Computed values

Compound; Symmetry; Theory; Work function [eV]
(102)-oriented BiO2Th2 surface; #139; r2SCAN; 2.81